r2SCAN+rVV10 run on bare Co(0001), surface Co atom (bonded to 9 Co, and to I of the adsorbate; 0.1 Å above the adsorbate-free surface's top heavy atom; one of 4 alike) beside intact adsorbed SiH2I2, coverage 1.19 per nm² (remark: at best metastable, as a reacted form is lower) finished: length of the shortest cobalt–cobalt bond = 2.44 Å, maximum Co–Co bond length = 2.49 Å, r(Co_surf–I_ads) = 2.69 Å